Crystal; Case; Method; Remark; Result
Ru(10-11) with subsurface interstitial N; N coverage of 1.5 atoms/nm², most favorable site 2.15 to 4.3 Å beneath the surface; rev-vdW-DF2; -; "height of N relative to the top atomic plane of the clean surface -3.10 Å; minimum N–Ru interatomic distance 2.01 Å; net Bader charge of N -1.04 e"
subsurface interstitial N under the Sc-terminated ScSi(010) surface; axes c < a < b, the most weakly bound atom of an adsorbed layer of 10.3 N atoms/nm² (6 per cell), with the others left on the surface, most stable site up to 2.15 Å deep; rev-vdW-DF2; -; "height of N relative to the top atomic plane of the clean surface -0.99 Å; minimum N–Si interatomic distance 1.76 Å; minimum N–Sc interatomic distance 2.14 Å; minimum separation between this N and the remaining N adatoms 2.66 Å; net Bader charge of N -2.06 e"
saddle-point configuration for an inward N hop at the Rh(100) surface; the least strongly bound of 5.2 N/nm² adsorbed atoms (3 per cell), the others staying on the surface, on the path between its preferred site in the top 2.15 Å and its preferred site 2.15 to 4.3 Å below the surface; rev-vdW-DF2; -; "height of N relative to the top atomic plane of the clean surface -2.17 Å; minimum N–Rh interatomic distance 1.83 Å; minimum separation between this N and the remaining N adatoms 4.64 Å; net Bader charge of N -0.73 e"
Ni/Si-terminated NiSi(010) with N in a subsurface interstitial position; axes b < a < c, 1.7 N atoms/nm², most stable site 2.15 to 4.3 Å deep; rev-vdW-DF2; run without spin, though it may be magnetic; "height of N relative to the top atomic plane of the clean surface -3.09 Å; minimum N–Si interatomic distance 1.74 Å; minimum N–Ni interatomic distance 1.94 Å; net Bader charge of N -1.82 e"
the transition state for diffusion of N into the Al-terminated θ-CuAl2(001) surface; the most weakly bound atom of an adsorbed layer of 9.6 N atoms/nm² (7 per cell), with the others left on the surface, between its most stable site up to 2.15 Å deep and that 2.15 to 5 Å deep; rev-vdW-DF2; "the layer reconstructs the surface, and other reconstructions may be lower; a whole plane shifted sideways, so it may depend on the slab's size; the saddle leads to a state with another adatom moved"; "height of N relative to the top atomic plane of the clean surface -0.78 Å; minimum N–Al interatomic distance 1.83 Å; minimum N–Cu interatomic distance 2.25 Å; minimum separation between this N and the remaining N adatoms 2.71 Å; net Bader charge of N -2.11 e"
atomic N on the ferromagnetic Ni(111) surface; 2.1 N atoms/nm², most stable site; rev-vdW-DF2; -; "height of N relative to the top atomic plane of the clean surface 1.09 Å; minimum N–Ni interatomic distance 1.76 Å; net Bader charge of N -0.72 e; change in the total magnetic moment of the slab -1.5 Bohr magnetons"
Ti(0001) with subsurface interstitial N; areal nitrogen concentration 1.9 nm⁻², lowest-energy configuration with the atom in the first 2.15 Å below the surface; rev-vdW-DF2; magnetic, but relaxed without spin; "height of N relative to the top atomic plane of the clean surface -1.00 Å; minimum N–Ti interatomic distance 2.03 Å; net Bader charge of N -1.88 e"